Calculated properties

- C₁₀H₈ClN₃O₂Zn [P1̄, #2]: r²SCAN+rVV10 shifted to the HSE06 gap E_onset (direct absorption, α = 1/μm) 3.84 eV, calculated onset–gap separation (E_onset − E_gap) 0.01 eV, E_onset (direct absorption, α = 10/μm) 3.85 eV, direct absorption coefficient at 589 nm 0.00 per μm, ideal solar cell efficiency η (thickness L = 0.5 μm, direct absorption) 0.2 %
- PtH₁₄C₁₀O₄ [P1̄, #2]: r²SCAN+rVV10 shifted to the HSE06 gap E_onset (direct absorption, α = 1/μm) 3.65 eV, calculated onset–gap separation (E_onset − E_gap) 0.14 eV, E_onset (direct absorption, α = 10/μm) 3.82 eV, direct absorption coefficient at 589 nm 0.00 per μm, ideal solar cell efficiency η (thickness L = 0.5 μm, direct absorption) 0.7 %
- KBi₄F₁₃ [I4̄, #82]: r²SCAN shifted to the HSE06 gap E_onset (direct absorption, α = 1/μm) 6.81 eV, calculated onset–gap separation (E_onset − E_gap) 0.21 eV, E_onset (direct absorption, α = 10/μm) 7.01 eV, direct absorption coefficient at 589 nm 0.00 per μm, ideal solar cell efficiency η (thickness L = 0.5 μm, direct absorption) 0.0 %
- Bi₂TiO₅ [Cmc2₁, #36]: r²SCAN shifted to the HSE06 gap E_onset (direct absorption, α = 1/μm) 3.99 eV, calculated onset–gap separation (E_onset − E_gap) 0.10 eV, E_onset (direct absorption, α = 10/μm) 4.65 eV, direct absorption coefficient at 589 nm 0.00 per μm, ideal solar cell efficiency η (thickness L = 0.5 μm, direct absorption) 0.1 %
- KThBr₅ [Cmcm, #63]: r²SCAN+rVV10 shifted to the HSE06 gap E_onset (direct absorption, α = 1/μm) 4.60 eV, calculated onset–gap separation (E_onset − E_gap) 0.11 eV, E_onset (direct absorption, α = 10/μm) 4.85 eV, direct absorption coefficient at 589 nm 0.00 per μm, ideal solar cell efficiency η (thickness L = 0.5 μm, direct absorption) 0.0 %
- Pb₂CdTeO₆ [C2/c, #15]: r²SCAN shifted to the HSE06 gap E_onset (direct absorption, α = 1/μm) 3.97 eV, calculated onset–gap separation (E_onset − E_gap) 0.76 eV, E_onset (direct absorption, α = 10/μm) 4.16 eV, direct absorption coefficient at 589 nm 0.00 per μm, ideal solar cell efficiency η (thickness L = 0.5 μm, direct absorption) 0.1 %
- NaTl₃Zn₂F₈ [P3̄m1, #164]: r²SCAN shifted to the HSE06 gap E_onset (direct absorption, α = 1/μm) 5.14 eV, calculated onset–gap separation (E_onset − E_gap) 0.07 eV, E_onset (direct absorption, α = 10/μm) 5.27 eV, direct absorption coefficient at 589 nm 0.00 per μm, ideal solar cell efficiency η (thickness L = 0.5 μm, direct absorption) 0.0 %
- (C10H6)(C8H4N2) [P-1]: r²SCAN+rVV10 shifted to the HSE06 gap E_onset (direct absorption, α = 1/μm) 3.46 eV, calculated onset–gap separation (E_onset − E_gap) 0.03 eV, E_onset (direct absorption, α = 10/μm) 3.58 eV, direct absorption coefficient at 589 nm 0.00 per μm, ideal solar cell efficiency η (thickness L = 0.5 μm, direct absorption) 1.1 %
- C14H18CdO12S2 [P-1]: r²SCAN+rVV10 shifted to the HSE06 gap E_onset (direct absorption, α = 1/μm) 3.84 eV, calculated onset–gap separation (E_onset − E_gap) 0.16 eV, E_onset (direct absorption, α = 10/μm) 4.72 eV, direct absorption coefficient at 589 nm 0.00 per μm, ideal solar cell efficiency η (thickness L = 0.5 μm, direct absorption) 0.2 %
- C₁₂H₁₈CdN₂O₆ [C2/c, #15]: r²SCAN+rVV10 shifted to the HSE06 gap E_onset (direct absorption, α = 1/μm) 4.05 eV, calculated onset–gap separation (E_onset − E_gap) 0.01 eV, E_onset (direct absorption, α = 10/μm) 4.05 eV, direct absorption coefficient at 589 nm 0.00 per μm, ideal solar cell efficiency η (thickness L = 0.5 μm, direct absorption) 0.0 %
- FrBiMnCl6 [P312]: r²SCAN+U+rVV10 shifted to the HSE06 gap E_onset (direct absorption, α = 1/μm) 4.84 eV, calculated onset–gap separation (E_onset − E_gap) 0.08 eV, E_onset (direct absorption, α = 10/μm) 5.27 eV, direct absorption coefficient at 589 nm 0.00 per μm, ideal solar cell efficiency η (thickness L = 0.5 μm, direct absorption) 0.0 %
- BaCu₂Ge₃O₉·H₂O [Cmcm, #63]: r²SCAN shifted to the HSE06 gap E_onset (direct absorption, α = 1/μm) 3.78 eV, calculated onset–gap separation (E_onset − E_gap) 0.04 eV, E_onset (direct absorption, α = 10/μm) 4.93 eV, direct absorption coefficient at 589 nm 0.00 per μm, ideal solar cell efficiency η (thickness L = 0.5 μm, direct absorption) 0.3 %
- K₂Cu₅(OH)₄Cl₈·2H₂O [Pc, #7]: r²SCAN shifted to the HSE06 gap E_onset (direct absorption, α = 1/μm) 3.12 eV, calculated onset–gap separation (E_onset − E_gap) 0.14 eV, E_onset (direct absorption, α = 10/μm) 3.22 eV, direct absorption coefficient at 589 nm 0.00 per μm, ideal solar cell efficiency η (thickness L = 0.5 μm, direct absorption) 3.3 %
- BaGe2F6 [C2/c]: r²SCAN shifted to the HSE06 gap E_onset (direct absorption, α = 1/μm) 5.90 eV, calculated onset–gap separation (E_onset − E_gap) 0.15 eV, E_onset (direct absorption, α = 10/μm) 5.99 eV, direct absorption coefficient at 589 nm 0.00 per μm, ideal solar cell efficiency η (thickness L = 0.5 μm, direct absorption) 0.0 %
- BaLaGaO₄ [P2₁2₁2₁, #19]: r²SCAN shifted to the HSE06 gap E_onset (direct absorption, α = 1/μm) 5.73 eV, calculated onset–gap separation (E_onset − E_gap) 0.07 eV, E_onset (direct absorption, α = 10/μm) 6.27 eV, direct absorption coefficient at 589 nm 0.00 per μm, ideal solar cell efficiency η (thickness L = 0.5 μm, direct absorption) 0.0 %
- KLiUBr₆ [P3̄1c, #163]: r²SCAN+U shifted to the HSE06 gap E_onset (direct absorption, α = 1/μm) 3.15 eV, calculated onset–gap separation (E_onset − E_gap) 0.01 eV, E_onset (direct absorption, α = 10/μm) 4.05 eV, direct absorption coefficient at 589 nm 0.00 per μm, ideal solar cell efficiency η (thickness L = 0.5 μm, direct absorption) 0.7 %
- BiAlTeO₆ [P312, #149]: r²SCAN shifted to the HSE06 gap E_onset (direct absorption, α = 1/μm) 4.05 eV, calculated onset–gap separation (E_onset − E_gap) 0.17 eV, E_onset (direct absorption, α = 10/μm) 4.53 eV, direct absorption coefficient at 589 nm 0.00 per μm, ideal solar cell efficiency η (thickness L = 0.5 μm, direct absorption) 0.0 %
- BaSF [C2/m]: r²SCAN shifted to the HSE06 gap E_onset (direct absorption, α = 1/μm) 3.80 eV, calculated onset–gap separation (E_onset − E_gap) 0.15 eV, E_onset (direct absorption, α = 10/μm) 5.68 eV, direct absorption coefficient at 589 nm 0.00 per μm, ideal solar cell efficiency η (thickness L = 0.5 μm, direct absorption) 0.3 %
- AFI-type silicon dioxide: r²SCAN shifted to the HSE06 gap E_onset (direct absorption, α = 1/μm) 9.04 eV, calculated onset–gap separation (E_onset − E_gap) 1.63 eV, E_onset (direct absorption, α = 10/μm) 9.53 eV, direct absorption coefficient at 589 nm 0.00 per μm, ideal solar cell efficiency η (thickness L = 0.5 μm, direct absorption) 0.0 %
- Ca₃(AsO₄)₂ (tricalcium arsenate) [C2/m, #12]: r²SCAN shifted to the HSE06 gap E_onset (direct absorption, α = 1/μm) 5.75 eV, calculated onset–gap separation (E_onset − E_gap) 0.27 eV, E_onset (direct absorption, α = 10/μm) 6.61 eV, direct absorption coefficient at 589 nm 0.00 per μm, ideal solar cell efficiency η (thickness L = 0.5 μm, direct absorption) 0.0 %
- AgZnF₃ [R3̄c, #167]: r²SCAN shifted to the HSE06 gap E_onset (direct absorption, α = 1/μm) 4.41 eV, calculated onset–gap separation (E_onset − E_gap) 0.67 eV, E_onset (direct absorption, α = 10/μm) 6.55 eV, direct absorption coefficient at 589 nm 0.00 per μm, ideal solar cell efficiency η (thickness L = 0.5 μm, direct absorption) 0.0 %
- BaAg₂F₆ [C2/c, #15]: r²SCAN shifted to the HSE06 gap E_onset (direct absorption, α = 1/μm) 3.11 eV, calculated onset–gap separation (E_onset − E_gap) 0.05 eV, E_onset (direct absorption, α = 10/μm) 3.11 eV, direct absorption coefficient at 589 nm 0.00 per μm, ideal solar cell efficiency η (thickness L = 0.5 μm, direct absorption) 1.8 %
- Rb₃Li₂VF₉ [C2/m, #12]: r²SCAN+U shifted to the HSE06 gap E_onset (direct absorption, α = 1/μm) 3.42 eV, calculated onset–gap separation (E_onset − E_gap) 0.07 eV, E_onset (direct absorption, α = 10/μm) 6.51 eV, direct absorption coefficient at 589 nm 0.00 per μm, ideal solar cell efficiency η (thickness L = 0.5 μm, direct absorption) 0.2 %
- NiAl₂Cl₈ (nickel tetrachloroaluminate) [C2/c, #15]: r²SCAN+U+rVV10 shifted to the HSE06 gap E_onset (direct absorption, α = 1/μm) 4.43 eV, calculated onset–gap separation (E_onset − E_gap) 0.09 eV, E_onset (direct absorption, α = 10/μm) 4.65 eV, direct absorption coefficient at 589 nm 0.00 per μm, ideal solar cell efficiency η (thickness L = 0.5 μm, direct absorption) 0.0 %
- ZnS₂O₆Cl₂ [P3̄, #147]: r²SCAN+rVV10 shifted to the HSE06 gap E_onset (direct absorption, α = 1/μm) 6.43 eV, calculated onset–gap separation (E_onset − E_gap) 0.29 eV, E_onset (direct absorption, α = 10/μm) 6.91 eV, direct absorption coefficient at 589 nm 0.00 per μm, ideal solar cell efficiency η (thickness L = 0.5 μm, direct absorption) 0.0 %
- In2WO6 [P212121]: r²SCAN shifted to the HSE06 gap E_onset (direct absorption, α = 1/μm) 4.37 eV, calculated onset–gap separation (E_onset − E_gap) 0.16 eV, E_onset (direct absorption, α = 10/μm) 4.60 eV, direct absorption coefficient at 589 nm 0.00 per μm, ideal solar cell efficiency η (thickness L = 0.5 μm, direct absorption) 0.0 %
- Cs₂Li₂B₂P₄O₁₅ [P1̄, #2]: r²SCAN shifted to the HSE06 gap E_onset (direct absorption, α = 1/μm) 8.34 eV, calculated onset–gap separation (E_onset − E_gap) 1.00 eV, E_onset (direct absorption, α = 10/μm) 9.17 eV, direct absorption coefficient at 589 nm 0.00 per μm, ideal solar cell efficiency η (thickness L = 0.5 μm, direct absorption) 0.0 %
- Li4BiGaO6 [C2]: r²SCAN shifted to the HSE06 gap E_onset (direct absorption, α = 1/μm) 3.94 eV, calculated onset–gap separation (E_onset − E_gap) 0.18 eV, E_onset (direct absorption, α = 10/μm) 4.31 eV, direct absorption coefficient at 589 nm 0.00 per μm, ideal solar cell efficiency η (thickness L = 0.5 μm, direct absorption) 0.1 %
- C₁₈H₂₀CoN₄O₆ [P1̄, #2]: r²SCAN+rVV10 shifted to the HSE06 gap E_onset (direct absorption, α = 1/μm) 5.22 eV, calculated onset–gap separation (E_onset − E_gap) 1.01 eV, E_onset (direct absorption, α = 10/μm) 6.39 eV, direct absorption coefficient at 589 nm 0.00 per μm, ideal solar cell efficiency η (thickness L = 0.5 μm, direct absorption) 0.0 %
- Sr₂DyCu₂GaO₇ [Ima2, #46]: r²SCAN shifted to the HSE06 gap (remark: 4f levels left out) E_onset (direct absorption, α = 1/μm) 3.50 eV, calculated onset–gap separation (E_onset − E_gap) 0.71 eV, E_onset (direct absorption, α = 10/μm) 3.55 eV, direct absorption coefficient at 589 nm 0.00 per μm, ideal solar cell efficiency η (thickness L = 0.5 μm, direct absorption) 1.0 %
- CaCuAsO₄ [Imma, #74]: r²SCAN shifted to the HSE06 gap E_onset (direct absorption, α = 1/μm) 3.66 eV, calculated onset–gap separation (E_onset − E_gap) 0.67 eV, E_onset (direct absorption, α = 10/μm) 4.01 eV, direct absorption coefficient at 589 nm 0.00 per μm, ideal solar cell efficiency η (thickness L = 0.5 μm, direct absorption) 1.0 %
- AcOI (actinium oxyiodide) [P4/nmm, #129]: r²SCAN+rVV10 shifted to the HSE06 gap E_onset (direct absorption, α = 1/μm) 5.21 eV, calculated onset–gap separation (E_onset − E_gap) 0.40 eV, E_onset (direct absorption, α = 10/μm) 5.66 eV, direct absorption coefficient at 589 nm 0.00 per μm, ideal solar cell efficiency η (thickness L = 0.5 μm, direct absorption) 0.0 %